DFT results

We ran r2SCAN with HSE06 band edges on a substitutional Si impurity at the Ga site in Rh2O3(II)-type gallium oxide (at the chemical potential limit most favorable to the defect) and found that its formation energy with Fermi level at valence band top (charge +1) is -2.07 eV and its formation energy with Fermi level at valence band top (charge 0) is 2.21 eV.